Computed values

a-SiO2 (4.1 OH/nm²), C atom (in a molecule with no bond to the surface; bonded to 3 H and C) of intact adsorbed butanal, at a coverage of 0.69/nm² by r2SCAN ΔSCF on r2SCAN+rVV10 geometries (remark: its lab check passed, but had no case like this; one small patch, and a learned potential made the glass; the surface is metastable, as it has a lower form; at best metastable, as a reacted form is lower) -> C 1s XPS binding energy referred to the vacuum level of the surface before adsorption and calibrated to a single measured peak 289.93 eV
amorphous Al2O3 with 7.2 F per nm², C atom (bonded to 3 H and Ga; one of 2 alike) of intact adsorbed GaMe3, coverage 0.90 per nm² by r2SCAN ΔSCF on r2SCAN+rVV10 geometries (remark: its lab check passed, but had no case like this; one small patch, and a learned potential made the glass; the surface is metastable, as it has a lower form; at best metastable, as a reacted form is lower; a bond of the surface opens) -> C 1s XPS binding energy referred to the vacuum level of the surface before adsorption and calibrated to a single measured peak 289.94 eV
clean Ru(0001), C atom (in CH3; bonded to 3 H, and to 3 Ru of the surface; one of 2 alike) of reacted GaMe3 (split into CH3Ga (on Ru) and 2 × CH3 (on Ru)), at a coverage of 0.99/nm² by PBEsol ΔSCF on r2SCAN+rVV10 geometries (remark: its lab check passed, but had no case like this; other products may be lower) -> carbon 1s electron binding energy below the Fermi level after calibration against a single experimental peak 284.27 eV
0.5 ML O(3-fold hollow)/Mo(110)-(2×1), C atom (in C5HF6O2; bonded to O and 2 C; one of 2 alike) of reacted hexafluoroacetylacetone (enol) (split into C5HF6O2 (on Mo) and H (on O)), at a coverage of 0.89/nm² by r2SCAN ΔSCF on r2SCAN+rVV10 geometries (remark: its lab check passed, but had no case like this; other products may be lower) -> carbon 1s electron binding energy below the Fermi level after calibration against a single experimental peak 284.72 eV